DFT results

| Formula | Symmetry | System | Functional | Remark | Result | experiment |
|---|---|---|---|---|---|---|
| Lu2H2ClI3 | P3m1 | - | r2SCAN+D3(BJ) | - | hole effective mass (harmonic mean over directions) 1.081 m_e | - |
| Zn3Cu | Pmmm | - | GGA-PBEsol | - | lowest Γ-point phonon frequency excluding acoustic modes (imaginary reported as negative) 105.7 1/cm; EPC constant λ 0.392; average distance an electron travels between collisions at room temperature 17.24 nm | - |
| Mg₆TiO₈ | Fm3̄m, cubic | - | PET-OMat-S (machine-learned potential) | - | incompressibility 136 GPa | - |
| CdTl₄P₄S | R3m, rhombohedral | at 1.5 GPa | r²SCAN | - | atomic volume 26.6 Å^3/atom | - |
| HfGe₂SiO₈ | I4̄m2, tetragonal | - | r²SCAN | - | lowest Γ-point phonon frequency excluding acoustic modes (imaginary reported as negative) 74.50 1/cm | - |
| SiSn | Fmmm, orthorhombic | +0.8% biaxial strain in the (010) plane | SevenNet-l3i5 (machine-learned potential) | - | strain energy 1.242 meV/atom; average in-plane normal stress (+ tensile, − compressive) 0.849 GPa | - |
| Ba₃CaFe₂Se₉ | P3m1, trigonal | - | LDA | not the ground state; doubtful: it includes the strain energy of another functional's geometry | enthalpy of formation -1.02 eV atom⁻¹ | - |
| ScAl₂N₃ | I4̄m2, tetragonal | -1% uniaxial strain along [001] | BEEF-vdW | - | atomic volume 11.9 Å^3/atom | - |
| Zn₂SeTe | P4̄m2, tetragonal | +1.5% uniaxial strain along [001], other dimensions held | HSE03 | - | calculated lowest direct band-gap energy E_dir 1.700 eV | unstrained ZnSe0.5Te0.5 (alloy, F-43m): band gap 2.3 eV |
| HgGeF₆ | R3̄, rhombohedral | - | r²SCAN | - | lowest Γ-point phonon frequency excluding acoustic modes (imaginary reported as negative) 100.5 1/cm | - |
| downeyite (selenium dioxide) | - | +1.5% shear strain between [110] and [001] | TASK | - | calculated band gap 4.53 eV | - |
| Pb₂SnSTeSe | Imm2, orthorhombic | - | HSE | - | minimum distance from S to its nearest neighbors 2.891 Å; distance from S to its farthest first-shell neighbor 3.114 Å | - |
| SrScPt₂Zn | I4̄m2, tetragonal | - | GGA-PBEsol | - | electrical resistivity at 300 K 18.3 μΩ cm | - |
| CuAu₂AsTe₄ | I4̄2m, tetragonal | - | GGA-PBEsol | - | stiffness matrix element C33 70.37 GPa; stiffness matrix element C44 20.53 GPa; Poisson's ratio from the Hill-averaged bulk and shear moduli 0.399; polycrystalline P-wave velocity 3.212 km/s; transverse acoustic velocity vT in polycrystalline form 1.316 km/s; Debye temperature from elastic constants 144.9 K | - |
| Mo₂TiS₃Se₃ | P3m1, trigonal | - | r2SCAN+rVV10 | - | enthalpy of formation -0.90 eV atom⁻¹ | - |
| InGaTe₃ | Cmc2₁, orthorhombic | +4.5% uniaxial strain along [100] | HSE06+D3(BJ) | without LO-TO splitting | maximum zone-center phonon frequency (no LO-TO splitting) 243 1/cm | - |